Calculated properties

Within PBEsol+DMFT, Fe2NiZnN (P4/mmm) is found to have a theoretical band gap of 0.00 eV.
Within PBEsol, Mg$_{4}$Cd$_{4}$Te$_{3}$SSe$_{4}$ (P1, No. 1) (on the lattice of Mg4Pb4Te3SSe4) (remark: doubtful) is found to have a hole mass (harmonic mean over directions) of 0.350 m_e.
Within HSE06, Ba2HFBr2 (P-4m2) is found to have a theoretical band gap of 4.90 eV.
Within MACE-MPA-0+D3(BJ) (machine-learned potential), D019 trititanium aluminide (-0.5% biaxial strain in the (11-20) plane) is found to have an energy relative to the unstrained cell of 0.440 meV/atom and a mean in-plane stress, positive in tension of -0.873 GPa.
Within HSE06+D3, CTe$_{2}$ (carbon ditelluride) (Pbcn, No. 60) (-0.8% biaxial strain in the (001) plane) is found to have a theoretical band gap of 1.50 eV.
Within r2SCAN, Co$_{3}$Pd$_{4}$Ni (Pmm2, No. 25) (-1% uniaxial strain along [010]) is found to have a density of states within about 0.2 eV of the Fermi level of 0.865 states/eV per atom, a spin polarisation near the Fermi level of -71.54 % and a largest spin moment on one atom of 2.163 μB.
Within r2SCAN, Pb$_{4}$SSe$_{2}$Te (R3m, No. 160) (remark: doubtful) is found to have a hole mass (harmonic mean over directions) of 0.143 m_e.
Within PBEsol, HfCu$_{6}$Sb (P4/mmm, No. 123) (on the lattice of HfNi6Sb) is found to have a density of states within about 0.2 eV of the Fermi level of 0.415 states/eV per atom.
Within rev-vdW-DF2, GePt$_{2}$S$_{4}$Se$_{2}$ (P3m1, No. 156) (on the lattice of SnPt2S4Se2) is found to have a reflectance at 589 nm of 48.69 %, a refractive index at 589 nm of 3.878, an extinction coefficient at 589 nm of 2.537, a refractive index at 193 nm of 1.779 and an extinction coefficient at 193 nm of 2.053.
Mg$_{2}$CdZnO$_{4}$ (Pm, No. 6) (+1.6% uniaxial strain along [100], other dimensions held) was studied in PBEsol, where its lowest optical phonon at the zone centre (negative if imaginary) equals 74.00 cm⁻¹, its mean electronic relative permittivity equals 4.098 and its long-wavelength refractive index (mean over directions) equals 2.025.
Within HSE06, Sn$_{4}$Hg$_{2}$S$_{3}$Te$_{3}$ (Pm, No. 6) is found to have a theoretical band gap of 0.78 eV.
Within BEEF-vdW, SrCaNI (R$\bar{3}$m, No. 166) (remark: without LO-TO splitting) is found to have a highest zone-center phonon of 420 cm-1.
Ca$_{2}$TaO$_{3}$ (Immm, No. 71) (at 12 GPa) was studied in mBEEF, where its volume equals 11.6 Å³/atom.
Li$_{5}$HF$_{4}$ (R$\bar{3}$m, No. 166) (+1.5% biaxial strain in the (0001) plane) was studied in SG4, where its volume equals 8.3 Å³/atom.
Zr$_{8}$Fe$_{3}$Pt (C222, No. 21) was studied in r2SCAN, where its lattice constant a equals 5.728 Å, its lattice constant b equals 8.978 Å, its lattice constant c equals 8.949 Å, its density equals 7.883 g/cm³, its mean distance to the nearest neighbour equals 2.692 Å and its shortest distance from Zr to its first shell of neighbours equals 2.636 Å.
Within PBEsol, CrRePt6 (P4/mmm) is found to have a magnetic moment of 0.52 μB/atom.